First-principles data

When an Au atom occupying a B lattice site (Au_B) in ZrB2 (No. 191) (Δμi ≤ 0 and vacancy E_f ≥ 0 as the only bounds on the rich limits, no limits from other compounds) is calculated with r2SCAN meta-GGA (remark: not checked against measurements; may not be converged with the cell's size), the solution energy of Au under Zr-rich conditions, relative to bulk Au is 3.18 eV and the solution energy of Au under B-rich conditions, relative to bulk Au is 4.78 eV.